* Sc3CuAu [P2/m]: r²SCAN average distance from the Au site to its 11 nearest neighbors 2.940 Å